Calculated properties

TASK run on O vacancy near the interface of SiO2 on the (0001) and (000-1) faces of 4H-SiC, 5.0 Å inside the amorphous SiO2 layer from interface 1, which it forms with the Si face ((0001)) of 4H-SiC (remark: one site in one model; one charge is only metastable; the same calculation in HSE06 missed its lab check) finished: thermodynamic transition level ε(+2/+1) relative to the 4H-SiC valence band maximum = -0.63 eV, thermodynamic transition level ε(+2/0) relative to the 4H-SiC valence band maximum = -0.85 eV, thermodynamic transition level ε(+1/0) relative to the 4H-SiC valence band maximum = -1.08 eV